Simulation summary

Ga₂VPO₈ (P4̄, #81), 1:1 superlattice | DFT-PBEsol | bulk elastic modulus: 16 GPa
CoPdB₂ (Pmc2₁, #26), 1:1 superlattice | DFT (r2SCAN) | bulk elastic modulus: 240 GPa